Simulation summary

binary-encounter-Bethe (BEB) theory on G0W0 levels//ωB97X-D3(BJ) gives gaseous FeH2(CO)4 (name: tetracarbonyldihydridoiron) (remark: not checked against measurements) a σ_ion (total, electron impact, 70 eV) of 15.7 Å², a σ_ion (total, electron impact, 100 eV) of 16.2 Å², a σ_ion (total, electron impact, 200 eV) of 14.2 Å², a σ_ion (total, electron impact, 500 eV) of 9.14 Å² and a σ_ion (total, electron impact, 1000 eV) of 5.75 Å².
binary-encounter-Bethe (BEB) theory on G0W0 levels//ωB97X-D3(BJ) gives gaseous RhClBr2 (name: dibromochlororhodium) (remark: not checked against measurements; a ground state's spin is unsure) a σ_ion (total, electron impact, 70 eV) of 17.6 Å², a σ_ion (total, electron impact, 100 eV) of 16.9 Å², a σ_ion (total, electron impact, 200 eV) of 13.2 Å², a σ_ion (total, electron impact, 500 eV) of 7.63 Å² and a σ_ion (total, electron impact, 1000 eV) of 4.59 Å².
binary-encounter-Bethe (BEB) theory on G0W0 levels//ωB97X-D3(BJ) gives gaseous SeCl(NH2) (name: amidochloroselenium) (remark: not checked against measurements) a σ_ion (total, electron impact, 70 eV) of 10.6 Å², a σ_ion (total, electron impact, 100 eV) of 10.1 Å², a σ_ion (total, electron impact, 200 eV) of 7.72 Å², a σ_ion (total, electron impact, 500 eV) of 4.39 Å² and a σ_ion (total, electron impact, 1000 eV) of 2.63 Å².
binary-encounter-Bethe (BEB) theory on G0W0 levels//ωB97X-D3(BJ) gives gaseous CdF (name: cadmium monofluoride) (remark: not checked against measurements) a σ_ion (total, electron impact, 70 eV) of 5.89 Å², a σ_ion (total, electron impact, 100 eV) of 6.07 Å², a σ_ion (total, electron impact, 200 eV) of 5.38 Å², a σ_ion (total, electron impact, 500 eV) of 3.51 Å² and a σ_ion (total, electron impact, 1000 eV) of 2.23 Å².
binary-encounter-Bethe (BEB) theory on G0W0 levels//ωB97X-D3(BJ) gives gaseous CuMe2 (name: dimethylcopper) (remark: not checked against measurements) a σ_ion (total, electron impact, 70 eV) of 9.84 Å², a σ_ion (total, electron impact, 100 eV) of 10.0 Å², a σ_ion (total, electron impact, 200 eV) of 8.76 Å², a σ_ion (total, electron impact, 500 eV) of 5.74 Å² and a σ_ion (total, electron impact, 1000 eV) of 3.68 Å².
binary-encounter-Bethe (BEB) theory on G0W0 levels//ωB97X-D3(BJ) predicts that gaseous Zn(NCO) (name: (isocyanato)zinc) (remark: not checked against measurements) has a σ_ion (total, electron impact, 70 eV) of 7.74 Å², a σ_ion (total, electron impact, 100 eV) of 7.89 Å², a σ_ion (total, electron impact, 200 eV) of 6.94 Å², a σ_ion (total, electron impact, 500 eV) of 4.59 Å² and a σ_ion (total, electron impact, 1000 eV) of 2.96 Å².
binary-encounter-Bethe (BEB) theory on G0W0 levels//ωB97X-D3(BJ) predicts that gaseous Mo(O2CH)3 (name: tris(formato)molybdenum) (remark: not checked against measurements) has a σ_ion (total, electron impact, 70 eV) of 19.6 Å², a σ_ion (total, electron impact, 100 eV) of 20.1 Å², a σ_ion (total, electron impact, 200 eV) of 17.2 Å², a σ_ion (total, electron impact, 500 eV) of 10.7 Å² and a σ_ion (total, electron impact, 1000 eV) of 6.64 Å².
binary-encounter-Bethe (BEB) theory on G0W0 levels//ωB97X-D3(BJ) gives gaseous AlS (name: aluminium monosulfide) (remark: not checked against measurements) a σ_ion (total, electron impact, 70 eV) of 8.11 Å², a σ_ion (total, electron impact, 100 eV) of 7.27 Å², a σ_ion (total, electron impact, 200 eV) of 5.14 Å², a σ_ion (total, electron impact, 500 eV) of 2.76 Å² and a σ_ion (total, electron impact, 1000 eV) of 1.61 Å².
binary-encounter-Bethe (BEB) theory on G0W0 levels//ωB97X-D3(BJ) gives gaseous ScCl2(NHtBu) (name: (tert-butylamido)dichloroscandium) (remark: not checked against measurements) a σ_ion (total, electron impact, 70 eV) of 24.5 Å², a σ_ion (total, electron impact, 100 eV) of 23.7 Å², a σ_ion (total, electron impact, 200 eV) of 18.6 Å², a σ_ion (total, electron impact, 500 eV) of 10.8 Å² and a σ_ion (total, electron impact, 1000 eV) of 6.52 Å².
binary-encounter-Bethe (BEB) theory on G0W0 levels//ωB97X-D3(BJ) gives gaseous Sn(O)Me2 (name: dimethyloxotin) (remark: not checked against measurements) a σ_ion (total, electron impact, 70 eV) of 12.5 Å², a σ_ion (total, electron impact, 100 eV) of 12.1 Å², a σ_ion (total, electron impact, 200 eV) of 9.45 Å², a σ_ion (total, electron impact, 500 eV) of 5.49 Å² and a σ_ion (total, electron impact, 1000 eV) of 3.31 Å².
binary-encounter-Bethe (BEB) theory on Hartree-Fock orbitals with an ωB97M-V threshold predicts that gaseous AsMe2(NHtBu) (name: (tert-butylamino)dimethylarsine) (remark: not checked against measurements) has a σ_ion (total, electron impact, 70 eV) of 22.7 Å², a σ_ion (total, electron impact, 100 eV) of 22.0 Å², a σ_ion (total, electron impact, 200 eV) of 17.2 Å², a σ_ion (total, electron impact, 500 eV) of 9.99 Å² and a σ_ion (total, electron impact, 1000 eV) of 6.02 Å².
binary-encounter-Bethe (BEB) theory on G0W0 levels//ωB97X-D3(BJ) gives gaseous Si(iPr)F2 (name: difluoro(isopropyl)silicon) (remark: not checked against measurements) a σ_ion (total, electron impact, 70 eV) of 13.2 Å², a σ_ion (total, electron impact, 100 eV) of 13.2 Å², a σ_ion (total, electron impact, 200 eV) of 10.9 Å², a σ_ion (total, electron impact, 500 eV) of 6.62 Å² and a σ_ion (total, electron impact, 1000 eV) of 4.07 Å².
binary-encounter-Bethe (BEB) theory on G0W0 levels//ωB97X-D3(BJ) gives gaseous In(SH)2 (name: bis(sulfanyl)indium) (remark: not checked against measurements) a σ_ion (total, electron impact, 70 eV) of 13.2 Å², a σ_ion (total, electron impact, 100 eV) of 12.4 Å², a σ_ion (total, electron impact, 200 eV) of 9.57 Å², a σ_ion (total, electron impact, 500 eV) of 5.57 Å² and a σ_ion (total, electron impact, 1000 eV) of 3.38 Å².
binary-encounter-Bethe (BEB) theory on G0W0 levels//ωB97X-D3(BJ) predicts that gaseous Mo(NtBu)H2 (name: (tert-butylimido)dihydridomolybdenum) (remark: not checked against measurements) has a σ_ion (total, electron impact, 70 eV) of 20.3 Å², a σ_ion (total, electron impact, 100 eV) of 19.6 Å², a σ_ion (total, electron impact, 200 eV) of 15.4 Å², a σ_ion (total, electron impact, 500 eV) of 9.01 Å² and a σ_ion (total, electron impact, 1000 eV) of 5.44 Å².
binary-encounter-Bethe (BEB) theory on G0W0 levels//ωB97X-D3(BJ) gives gaseous InMe3(NCMe) (name: (acetonitrile)trimethylindium) (remark: not checked against measurements) a σ_ion (total, electron impact, 70 eV) of 21.9 Å², a σ_ion (total, electron impact, 100 eV) of 21.3 Å², a σ_ion (total, electron impact, 200 eV) of 17.0 Å², a σ_ion (total, electron impact, 500 eV) of 10.1 Å² and a σ_ion (total, electron impact, 1000 eV) of 6.14 Å².
binary-encounter-Bethe (BEB) theory on G0W0 levels//ωB97X-D3(BJ) gives gaseous TiHF2 (name: difluorohydridotitanium) (remark: not checked against measurements) a σ_ion (total, electron impact, 70 eV) of 6.11 Å², a σ_ion (total, electron impact, 100 eV) of 6.37 Å², a σ_ion (total, electron impact, 200 eV) of 5.65 Å², a σ_ion (total, electron impact, 500 eV) of 3.66 Å² and a σ_ion (total, electron impact, 1000 eV) of 2.31 Å².